First-principles data

the gas-phase reaction TeMePh → TeMe + Ph | a collision-limit estimate on CCSD(T)//PBE0-D3(BJ) (remark: not checked against measurements; spin-orbit coupling is treated only roughly) | log10 k∞ (s⁻¹), upper bound, 200 °C: -11.1 | log10 k∞ (s⁻¹), upper bound, 300 °C: -6.0 | log10 k∞ (s⁻¹), upper bound, 400 °C: -2.4
gas-phase reaction Nb(NtBu)(NMe2)3 → Nb(NtBu)(NMe2)2 + NMe2 | a collision-limit estimate on ωB97M-V//PBE0-D3(BJ) (remark: not checked against measurements) | log10 k∞ (s⁻¹), upper bound, 200 °C: -17.4 | log10 k∞ (s⁻¹), upper bound, 300 °C: -10.8 | log10 k∞ (s⁻¹), upper bound, 400 °C: -6.1
gas-phase reaction Ti(iPr)Cl3 → TiCl3 + iPr | a collision-limit estimate on ωB97M(2)//PBE0-D3(BJ) (remark: not checked against measurements) | log10 k∞ (s⁻¹), upper bound, 200 °C: -3.5 | log10 k∞ (s⁻¹), upper bound, 300 °C: 0.5 | log10 k∞ (s⁻¹), upper bound, 400 °C: 3.2
the gas-phase reaction MoCpMe(CO)3 → MoMe(CO)3 + Cp | a collision-limit estimate on PBE0-D3(BJ) (remark: not checked against measurements) | log10 k∞ (s⁻¹), upper bound, 200 °C: -22.5 | log10 k∞ (s⁻¹), upper bound, 300 °C: -14.9 | log10 k∞ (s⁻¹), upper bound, 400 °C: -9.5
gas-phase reaction MoF4Cl → MoF3Cl + F | a collision-limit estimate on PBE0-D3(BJ) (remark: not checked against measurements) | log10 k∞ (s⁻¹), upper bound, 200 °C: -23.0 | log10 k∞ (s⁻¹), upper bound, 300 °C: -16.0 | log10 k∞ (s⁻¹), upper bound, 400 °C: -11.0
gas-phase reaction SnCl4(SMe2) → SnCl4 + Me2S | a collision-limit estimate on PBE0-D3(BJ) (remark: not checked against measurements) | log10 k∞ (s⁻¹), upper bound, 200 °C: 12.0 | log10 k∞ (s⁻¹), upper bound, 300 °C: 13.0
gas-phase reaction LaCp2(NEtMe) → LaCp2 + NEtMe | a collision-limit estimate on ωB97M-V//PBE0-D3(BJ) (remark: not checked against measurements) | log10 k∞ (s⁻¹), upper bound, 200 °C: -19.0 | log10 k∞ (s⁻¹), upper bound, 300 °C: -12.3 | log10 k∞ (s⁻¹), upper bound, 400 °C: -7.7
gas-phase reaction Rh(Me-amd)(CO)2 → Rh(CO)2 + Me-amd, Me-amd: N,N'-dimethylacetamidinato | a collision-limit estimate on CCSD(T)//PBE0-D3(BJ) (remark: not checked against measurements; the program warned about an electronic state) | log10 k∞ (s⁻¹), upper bound, 200 °C: -25.5 | log10 k∞ (s⁻¹), upper bound, 300 °C: -17.5 | log10 k∞ (s⁻¹), upper bound, 400 °C: -11.8
gas-phase reaction Ge(tBu)4 → Ge(tBu)3 + tBu | a collision-limit estimate on r2SCAN-D4//PBE0-D3(BJ) (remark: not checked against measurements) | log10 k∞ (s⁻¹), upper bound, 200 °C: -1.6 | log10 k∞ (s⁻¹), upper bound, 300 °C: 2.5 | log10 k∞ (s⁻¹), upper bound, 400 °C: 5.4
the gas-phase reaction InH3(CO) → InH3 + CO | a collision-limit estimate on r2SCAN-D4//PBE0-D3(BJ) (remark: not checked against measurements) | log10 k∞ (s⁻¹), upper bound, 200 °C: 12.4 | log10 k∞ (s⁻¹), upper bound, 300 °C: 13.0
gas-phase reaction AsMe2(iPr) → AsMe2 + iPr | a collision-limit estimate on r2SCAN-D4//PBE0-D3(BJ) (remark: not checked against measurements) | log10 k∞ (s⁻¹), upper bound, 200 °C: -4.5 | log10 k∞ (s⁻¹), upper bound, 300 °C: -0.3 | log10 k∞ (s⁻¹), upper bound, 400 °C: 2.7
gas-phase reaction [Mg(acac)2]2 → 2 Mg(acac)2, acac: acetylacetonato | a collision-limit estimate on ωB97M-V//PBE0-D3(BJ) (remark: not checked against measurements) | log10 k∞ (s⁻¹), upper bound, 200 °C: 5.5 | log10 k∞ (s⁻¹), upper bound, 300 °C: 8.0 | log10 k∞ (s⁻¹), upper bound, 400 °C: 9.7
gas-phase reaction WCp2H2 → WCp2H + H | a collision-limit estimate on r2SCAN-D4//PBE0-D3(BJ) (remark: not checked against measurements) | log10 k∞ (s⁻¹), upper bound, 200 °C: -16.4 | log10 k∞ (s⁻¹), upper bound, 300 °C: -10.6 | log10 k∞ (s⁻¹), upper bound, 400 °C: -6.4
gas-phase reaction YCp2(OMe) → YCp2 + OMe | a collision-limit estimate on CCSD(T)//PBE0-D3(BJ) (remark: not checked against measurements; the program warned about an electronic state) | log10 k∞ (s⁻¹), upper bound, 200 °C: -35.4 | log10 k∞ (s⁻¹), upper bound, 300 °C: -26.1 | log10 k∞ (s⁻¹), upper bound, 400 °C: -19.5
gas-phase reaction SiMeF3 → SiF3 + Me | a collision-limit estimate on ωB97M-V//PBE0-D3(BJ) (remark: not checked against measurements) | log10 k∞ (s⁻¹), upper bound, 200 °C: -29.5 | log10 k∞ (s⁻¹), upper bound, 300 °C: -21.2 | log10 k∞ (s⁻¹), upper bound, 400 °C: -15.3
gas-phase reaction HfBr4 → HfBr3 + Br | a collision-limit estimate on CCSD(T)//PBE0-D3(BJ) (remark: not checked against measurements) | log10 k∞ (s⁻¹), upper bound, 200 °C: -30.7 | log10 k∞ (s⁻¹), upper bound, 300 °C: -22.3 | log10 k∞ (s⁻¹), upper bound, 400 °C: -16.4
gas-phase reaction IrCp(CO)(SMe2) → IrCp(SMe2) + CO | a collision-limit estimate on ωB97M-V//PBE0-D3(BJ) (remark: not checked against measurements; a ground state's spin is unsure) | log10 k∞ (s⁻¹), upper bound, 200 °C: -11.3 | log10 k∞ (s⁻¹), upper bound, 300 °C: -6.0 | log10 k∞ (s⁻¹), upper bound, 400 °C: -2.4
gas-phase reaction [InCl2(NEtMe)]2 → 2 InCl2(NEtMe) | a collision-limit estimate on PBE0-D3(BJ) (remark: not checked against measurements) | log10 k∞ (s⁻¹), upper bound, 200 °C: -5.7 | log10 k∞ (s⁻¹), upper bound, 300 °C: -1.1 | log10 k∞ (s⁻¹), upper bound, 400 °C: 2.1
gas-phase reaction Sn(hmds)2 → Sn(hmds) + hmds, hmds: bis(trimethylsilyl)amido | a collision-limit estimate on ωB97M(2)//PBE0-D3(BJ) (remark: not checked against measurements) | log10 k∞ (s⁻¹), upper bound, 200 °C: -14.4 | log10 k∞ (s⁻¹), upper bound, 300 °C: -7.9 | log10 k∞ (s⁻¹), upper bound, 400 °C: -3.4
gas-phase reaction SiH3(OtBu) → SiH3 + OtBu | a collision-limit estimate on CCSD(T)//PBE0-D3(BJ) (remark: not checked against measurements) | log10 k∞ (s⁻¹), upper bound, 200 °C: -32.9 | log10 k∞ (s⁻¹), upper bound, 300 °C: -23.9 | log10 k∞ (s⁻¹), upper bound, 400 °C: -17.6
the gas-phase reaction BiCl → Bi + Cl | a collision-limit estimate on r2SCAN-D4//PBE0-D3(BJ) (remark: not checked against measurements; spin-orbit coupling is treated only roughly) | log10 k∞ (s⁻¹), upper bound, 200 °C: -18.5 | log10 k∞ (s⁻¹), upper bound, 300 °C: -12.6 | log10 k∞ (s⁻¹), upper bound, 400 °C: -8.6
the gas-phase reaction ZrCl3(SMe) → ZrCl3 + SMe | a collision-limit estimate on PBE0-D3(BJ) (remark: not checked against measurements) | log10 k∞ (s⁻¹), upper bound, 200 °C: -19.5 | log10 k∞ (s⁻¹), upper bound, 300 °C: -13.0 | log10 k∞ (s⁻¹), upper bound, 400 °C: -8.3
gas-phase reaction Zr(MeCp)F3 → Zr(MeCp)F2 + F | a collision-limit estimate on r2SCAN-D4//PBE0-D3(BJ) (remark: not checked against measurements) | log10 k∞ (s⁻¹), upper bound, 200 °C: -51.8 | log10 k∞ (s⁻¹), upper bound, 300 °C: -39.7 | log10 k∞ (s⁻¹), upper bound, 400 °C: -31.3
gas-phase reaction AsMe2(NMe2) → AsMe2 + NMe2 | a collision-limit estimate on ωB97M(2)//PBE0-D3(BJ) (remark: not checked against measurements) | log10 k∞ (s⁻¹), upper bound, 200 °C: -8.0 | log10 k∞ (s⁻¹), upper bound, 300 °C: -3.2 | log10 k∞ (s⁻¹), upper bound, 400 °C: 0.1
gas-phase reaction TiMe(OMe)3 → TiMe(OMe)2 + OMe | a collision-limit estimate on ωB97M-V//PBE0-D3(BJ) (remark: not checked against measurements; unsure, as CCSD(T) disagrees) | log10 k∞ (s⁻¹), upper bound, 200 °C: -24.4 | log10 k∞ (s⁻¹), upper bound, 300 °C: -16.6 | log10 k∞ (s⁻¹), upper bound, 400 °C: -11.1
gas-phase reaction ZrPhCl3 → ZrCl3 + Ph | a collision-limit estimate on PBE0-D3(BJ) (remark: not checked against measurements) | log10 k∞ (s⁻¹), upper bound, 200 °C: -17.4 | log10 k∞ (s⁻¹), upper bound, 300 °C: -11.1 | log10 k∞ (s⁻¹), upper bound, 400 °C: -6.7
gas-phase reaction ZrCl3(dmp) → ZrCl3 + dmp, dmp: 3-dimethylaminopropyl | a collision-limit estimate on ωB97M-V//PBE0-D3(BJ) (remark: not checked against measurements) | log10 k∞ (s⁻¹), upper bound, 200 °C: -19.6 | log10 k∞ (s⁻¹), upper bound, 300 °C: -12.6 | log10 k∞ (s⁻¹), upper bound, 400 °C: -7.6
gas-phase reaction GeMe(NH2)3 → GeMe(NH2)2 + NH2 | a collision-limit estimate on r2SCAN-D4//PBE0-D3(BJ) (remark: not checked against measurements) | log10 k∞ (s⁻¹), upper bound, 200 °C: -18.3 | log10 k∞ (s⁻¹), upper bound, 300 °C: -11.8 | log10 k∞ (s⁻¹), upper bound, 400 °C: -7.2
gas-phase reaction MgCl(NEt2) → MgCl + NEt2 | a collision-limit estimate on PBE0-D3(BJ) (remark: not checked against measurements) | log10 k∞ (s⁻¹), upper bound, 200 °C: -12.0 | log10 k∞ (s⁻¹), upper bound, 300 °C: -6.7 | log10 k∞ (s⁻¹), upper bound, 400 °C: -3.0
gas-phase reaction AlMe2(OSiH3) → AlMe(OSiH3) + Me | a collision-limit estimate on CCSD(T)//PBE0-D3(BJ) (remark: not checked against measurements) | log10 k∞ (s⁻¹), upper bound, 200 °C: -21.2 | log10 k∞ (s⁻¹), upper bound, 300 °C: -14.5 | log10 k∞ (s⁻¹), upper bound, 400 °C: -9.9
the gas-phase reaction InMe2(OCH2CF3) → InMe2 + OCH2CF3 | a collision-limit estimate on CCSD(T)//PBE0-D3(BJ) (remark: not checked against measurements) | log10 k∞ (s⁻¹), upper bound, 200 °C: -21.1 | log10 k∞ (s⁻¹), upper bound, 300 °C: -14.0 | log10 k∞ (s⁻¹), upper bound, 400 °C: -8.9
the gas-phase reaction GaCl2(NH2) → GaCl(NH2) + Cl | a collision-limit estimate on r2SCAN-D4//PBE0-D3(BJ) (remark: not checked against measurements) | log10 k∞ (s⁻¹), upper bound, 200 °C: -28.8 | log10 k∞ (s⁻¹), upper bound, 300 °C: -20.7 | log10 k∞ (s⁻¹), upper bound, 400 °C: -15.1